## (103) RhSrGe₃ surface (P4/nmm, no. 129)
r2SCAN results
surface formation energy: 0.54 J/m^2

## (310) Co₂SiP surface (C2/m, no. 12), NSP calculation
r2SCAN results
surface formation energy: 1.75 J/m^2

## (101̄1) AlZn₁₆Y₂ surface (R3m, no. 160)
r2SCAN results
surface formation energy: 1.25 J/m^2

## (001) SnIr₂TaZrSb surface (P4̄m2, no. 115)
r2SCAN results
remark: may be polar
surface formation energy: 2.14 J/m^2

## (101) Sr₅Ge₃ surface (P4/ncc, no. 130)
r2SCAN results
surface formation energy: 0.70 J/m^2

## (101̄0) KLaO₄C surface (P6̄m2, no. 187)
PBEsol results
surface formation energy: 0.47 J/m^2

## (001) Al₃Co₄Y₄Lu surface (Cmcm, no. 63)
r2SCAN results
surface formation energy: 1.53 J/m^2

## (001) YLaCaO₄ surface (Pnma, no. 62)
r2SCAN results
surface formation energy: 1.08 J/m^2

## (011̄1) Na₃Ge₃TaSi₂O₁₄ surface (P321, no. 150)
r2SCAN results
remark: perhaps lowered by a distortion
surface formation energy: 1.18 J/m^2

## (111) CuAg₂SbS₄ surface (I4̄2m, no. 121)
r2SCAN results
surface formation energy: 0.34 J/m^2

## (202̄1) Zn₃Ni₂Ca surface (P6/mmm, no. 191), NSP calculation
r2SCAN results
surface formation energy: 1.30 J/m^2

## (100) NbBi₂AgTe₂O₁₀ surface (P1̄, no. 2)
r2SCAN results
surface formation energy: 0.37 J/m^2

## Ta3Be2Si (Cmcm), (010) surface
r2SCAN results
surface formation energy: 3.59 J/m^2

## (12̄0) Ti₃Sc₃La₅O₁₈ surface (P1̄, no. 2)
r2SCAN results
surface formation energy: 1.29 J/m^2

## 2H-NbSe2 (P63/mmc), (0001) surface
r2SCAN+rVV10 results
surface formation energy: 0.18 J/m^2

## In18WN20 (P21/m), (210) surface
r2SCAN results
surface formation energy: 1.40 J/m^2

## MoSb2S (P-1), (001) surface
r2SCAN results
surface formation energy: 0.35 J/m^2

## (102̄) BiY₃O₃ surface (C2/m, no. 12)
PBEsol results
surface formation energy: 0.80 J/m^2

## (211) AlRu₂Ge surface (Fm3̄m, no. 225)
r2SCAN results
surface formation energy: 2.25 J/m^2

## (221) AlGa₂Hf surface (P4/mmm, no. 123)
r2SCAN results
surface formation energy: 1.06 J/m^2

## Cu4AgAu3 (I4/mmm), (101) surface
r2SCAN results
surface formation energy: 1.13 J/m^2

## Pb3Ir2S3 (R-3), (01-12) surface
r2SCAN+rVV10 results
surface formation energy: 0.93 J/m^2

## (011) W₂HfO₆ surface (P2₁/c, no. 14)
r2SCAN results
surface formation energy: 2.13 J/m^2

## (201) ZnGeSe₃ surface (P222₁, no. 17)
r2SCAN results
remark: may be polar
surface formation energy: 0.48 J/m^2